Calculated properties

crystal & space group & method & avg. 1NN shell distance (Co site) [Å] \\
\hline
TiWCoCu intermetallic & Pm & DFT-r2SCAN & 2.676 \\